Simulation summary

r²SCAN+U gives MoTaCaO₆ (P2₁) a formation energy of -2.83 eV per atom. r²SCAN0 predicts that LiCaCl3 (R3c) has a formation energy of -2.50 eV per atom.